DFT results

We ran LAK on r²SCAN geometries on an In atom (bonded to 5 O at 2.09 to 2.20 Å) in a-InGaZnO4 model prepared by cooling at 270 K/ps (pristine structure from quench run 3) (remark: such values missed their lab check, which had only other elements; a learned potential made the glass; the sign means little, as η is near 1) and found that its ¹¹⁵In quadrupolar coupling constant C_Q is 204 MHz.